Simulation summary

crystal; space group; functional; remark; ΔH_mix relative to Zr3GaO (Cmcm) and Hf3GaO (Cmcm) [meV per atom]
ordered Hf1.5Zr1.5GaO; #8; HSEsol+SOC; doubtful: it includes the strain energy of another functional's geometry; 2.227